With HSE06 on r²SCAN geometries, we obtain for an O atom (bonded to 2 Ga and 1 Zn; 3.13 Å from the defect) at an O vacancy (charge +2; the missing O was bonded to 1 In, 1 Ga and 1 Zn; nearest metals In at 2.3 Å, Zn at 2.4 Å, Ga at 2.7 Å, Zn at 2.9 Å and Zn at 3.5 Å) in amorphous InGaZnO4 with a low mass density of 4.75 g cm⁻³ (remark: such values missed their lab check; a learned potential made the glass; includes a lasting rearrangement of the glass) a ¹⁷O quadrupolar coupling constant C_Q of 4.20 MHz.